Simulation summary

Compound & System & Functional & Remark & Core-level Hf 4f7/2 binding-energy shift (relative to the substrate's own line) [eV] \\
\hline
monoclinic HfO$_2$(001) after amination, with bridge-bonded NH$_2$ at 3.8 nm⁻² and bridge-bonded OH at 3.8 nm⁻² & Hf atom (bonded to 4 Cl, and to O and N of the surface) of intact adsorbed HfCl4, adsorbed at a surface density of 0.95 × 10¹⁴ per cm² & HSE06 ΔSCF on r²SCAN+rVV10 geometries & its lab check passed, but had no case like this; the surface is metastable, as it has a lower form; less sure for a transition metal in a compound & 0.84 \\